When a (010)-oriented Au1 In1 Te3 Zr1 surface (P21/m, monoclinic) (4.1 Å film) is calculated with HISS, the E_vac − E_CBM is 4.05 eV.